1. Zn3Sn2O7 (Cmc21), 119Sn Mössbauer spectrum: r²SCAN Sn isomer shift relative to CaSnO3 or SnO2 0.14 mm/s, electric quadrupole splitting at the tin nucleus -0.59 mm/s, electric field gradient Vzz at Sn 6.54 ×10²¹ V/m², EFG asymmetry (Sn) 0.74
2. Ba2Sn (Fm-3m), 119Sn Mössbauer spectrum: r²SCAN Sn isomer shift relative to CaSnO3 or SnO2 1.85 mm/s, electric quadrupole splitting at the tin nucleus 0.00 mm/s